Calculated properties

initially clean Mo(100) with 10.1 S atoms added per nm², recoil ejection of Mo from the surface, out-of-plane outward kick to Mo, recoil energy 11.1 eV, surface bonds 9 Mo-Mo and 4 Mo-S, 1.56 Å below the highest atom, 0.79 nm² cell, T 0 K, one MD run by r²SCAN molecular dynamics → restoring force on Mo at 107.43 fs 1.40 eV/Å, restoring force on Mo at 132.28 fs 0.98 eV/Å, restoring force on Mo at 157.76 fs 0.65 eV/Å, restoring force on Mo at 187.49 fs 0.64 eV/Å, restoring force on Mo at 221.46 fs 0.30 eV/Å